Simulation summary

Formula	Space group	Case	Theory	Remark	Result
diamond cubic Si	Fd-3m	substitutional Mg dopant, q = -2, defect density 1×10²⁰ cm⁻³, without phonon-carrier scattering	PBEsol (partly with r²SCAN force constants) + T-matrix and Boltzmann transport	the same calculation in r2SCAN missed its lab check on dopants that give free carriers	mean phonon-defect scattering rate from the mass change alone (1 THz) 0.00059 ns⁻¹; mean phonon-defect scattering rate from the mass change alone (1.5 THz) 0.0032 ns⁻¹; mean phonon-defect scattering rate from the mass change alone (2 THz) 0.011 ns⁻¹; mean phonon-defect scattering rate from the mass change alone (3 THz) 0.14 ns⁻¹; mean phonon-defect scattering rate from the mass change alone (4 THz) 0.79 ns⁻¹; mean phonon-defect scattering rate from the mass change alone (6 THz) 1.2 ns⁻¹
wurtzite AlN	-	In dopant on an Al site, 1 × 10²⁰ neutral defects per cubic centimeter	r²SCAN + T-matrix and Boltzmann transport	this method missed its lab check	mean phonon-defect scattering rate from the mass change alone (2 THz) 1.7 ns⁻¹; mean phonon-defect scattering rate from the mass change alone (3 THz) 15 ns⁻¹; mean phonon-defect scattering rate from the mass change alone (4 THz) 130 ns⁻¹; mean phonon-defect scattering rate from the mass change alone (6 THz) 150 ns⁻¹; mean phonon-defect scattering rate from the mass change alone (8 THz) 59 ns⁻¹; mean phonon-defect scattering rate from the mass change alone (12 THz) 68 ns⁻¹
wurtzite ZnO	-	Ge dopant on a Zn site, q = +2, defect density 1×10²⁰ cm⁻³, without phonon-carrier scattering	HSE06 (partly with r²SCAN force constants) + T-matrix and Boltzmann transport	the same calculation in r2SCAN missed its lab check on dopants that give free carriers; the longest shear waves are probably too slow	mean phonon-defect scattering rate from the mass change alone (0.5 THz) 0.00013 ns⁻¹; mean phonon-defect scattering rate from the mass change alone (1 THz) 0.0021 ns⁻¹
4H-SiC	-	Nb dopant on a C site, 4H polytype, C k site, charge state +1, Nb relaxed off-site, free-carrier scattering neglected, defect concentration 1×10²⁰ cm⁻³	PBEsol (partly with r²SCAN force constants) + T-matrix and Boltzmann transport	the same calculation in r2SCAN missed its lab check on dopants that give free carriers; from a small supercell, whose images affect the defect strongly	mean phonon-defect scattering rate from the mass change alone (2 THz) 0.85 ns⁻¹; mean phonon-defect scattering rate from the mass change alone (3 THz) 6.2 ns⁻¹; mean phonon-defect scattering rate from the mass change alone (4 THz) 38 ns⁻¹; mean phonon-defect scattering rate from the mass change alone (6 THz) 310 ns⁻¹; mean phonon-defect scattering rate from the mass change alone (8 THz) 78 ns⁻¹; mean phonon-defect scattering rate from the mass change alone (12 THz) 72 ns⁻¹